Task: estimate the rev-vdW-DF2 result for Al(N(CH3)2)2 adsorbed on Al-terminated θ-CuAl2(001) precovered with 13.7 O per nm² (slab cell with a surface area of 1.46 nm²) (remark: the surface itself rearranges; the layer rearranges into a higher form than its reference, and a lower one may exist; the layer has a lower arrangement that the search missed; may include a further rebuilding of the surface).
Answer: sum of net atomic Bader charges over the adsorbate 0.87 e, Δφ on adsorption -0.30 eV and wavenumber of the stiffest harmonic adsorbate mode 3028 cm⁻¹

Q: What does r2SCAN+rVV10 give for ethanethiol on the bare GaAs(110) surface (associative (non-dissociative) adsorption at 0.74 nm⁻²)?
A: The adsorbate charge state from Bader charge analysis (net charge, electron gain negative) is 0.09 e and the adsorption-induced vacuum level shift is -0.68 eV.

Q: What does rev-vdW-DF2 give for adsorbed COOH on Ru(0001)?
A: The sum of net atomic Bader charges over the adsorbate is -0.39 e, the work-function difference between the surface with and without the adsorbate, one adsorbate per 1.02 nm² is 0.06 eV and the wavenumber of the stiffest harmonic adsorbate mode is 3557 cm⁻¹.

Q: What does rev-vdW-DF2 give for CO adsorbed on Rh(111) precovered with 6.0 O per nm² (1.01 nm² cell)?
A: The sum of net atomic Bader charges over the adsorbate is -0.04 e, the Δφ on adsorption is 0.04 eV and the wavenumber of the stiffest harmonic adsorbate mode is 2024 cm⁻¹.

Q: What does rev-vdW-DF2 give for AlH(CH3)2Cl adsorbed on Al/Co-terminated CoAl(110) (remark: some starts fell apart, so it may be short-lived)?
A: The sum of net atomic Bader charges over the adsorbate is -0.49 e, the work-function difference between the surface with and without the adsorbate, one adsorbate per 0.91 nm² is 0.12 eV and the wavenumber of the stiffest harmonic adsorbate mode is 2991 cm⁻¹.

Task: estimate the r2SCAN+rVV10 result for GaMe3 adsorbed on hydroxylated bixbyite In2O3(111), with 3.4 bridging OH per nm² (associative (non-dissociative) adsorption at 0.56 nm⁻²) (remark: at best metastable, as a reacted form is lower in r2SCAN+rVV10).
Answer: adsorbate charge state from Bader charge analysis (net charge, electron gain negative) -0.07 e and adsorption-induced vacuum level shift 0.33 eV

Task: estimate the r2SCAN+rVV10 result for an otherwise clean buckled-dimer Si(100)-p(2×2) slab with adsorbed atomic Cl (θ = 0.85 nm⁻²).
Answer: adsorbate charge state from Bader charge analysis (net charge, electron gain negative) -0.78 e, adsorption-induced vacuum level shift 0.10 eV and absolute value of the Hirshfeld magnetic moment on the adsorbate 0.00 μ_B

Q: What does r2SCAN+rVV10 give for Cl₂ on an initially clean, non-crystalline InGaZnO₄ surface (associative (non-dissociative) adsorption at 0.86 nm⁻²) (remark: partly dissociated, with a bond stretched by over 18%; one small patch, and a learned potential made the glass; at best metastable, as a reacted form is lower in r2SCAN+rVV10)?
A: The adsorbate charge state from Bader charge analysis (net charge, electron gain negative) is -0.36 e and the adsorption-induced vacuum level shift is -0.01 eV.

Q: What does r2SCAN+rVV10 give for NH2 adsorbed on hydroxylated α-Al2O3(0001), with 15.3 bridging OH per nm² (coverage 0.73 per nm², intact)?
A: The adsorbate charge state from Bader charge analysis (net charge, electron gain negative) is -0.01 e, the adsorption-induced vacuum level shift is -0.08 eV and the absolute value of the Hirshfeld magnetic moment on the adsorbate is 0.96 μ_B.

Task: estimate the r2SCAN+rVV10 result for HfCl4 adsorbed on fluorinated MgO(111), with 13.1 bridging F per nm² (associative (non-dissociative) adsorption at 1.09 nm⁻²).
Answer: adsorbate charge state from Bader charge analysis (net charge, electron gain negative) 0.03 e and adsorption-induced vacuum level shift 0.06 eV

Task: estimate the r2SCAN+rVV10 result for HNEtMe adsorbed on hydroxylated monoclinic HfO2(-111), with 2.3 terminal OH and 2.3 bridging OH per nm² (associative (non-dissociative) adsorption at 0.76 nm⁻²).
Answer: adsorbate charge state from Bader charge analysis (net charge, electron gain negative) 0.05 e and adsorption-induced vacuum level shift -0.44 eV

Task: estimate the rev-vdW-DF2 result for RuH adsorbate on Ru/Si-terminated RuSi(110) in the CsCl structure.
Answer: sum of net atomic Bader charges over the adsorbate -0.78 e, work-function difference between the surface with and without the adsorbate, one adsorbate per 0.97 nm² -0.31 eV and wavenumber of the stiffest harmonic adsorbate mode 1369 cm⁻¹